Computed values

Formula & Space group & Functional & Calculated bandgap energy [eV] \\
\hline
WTaS$_4$ & P-6m2 & HSE06+D3(BJ) & 0.00 \\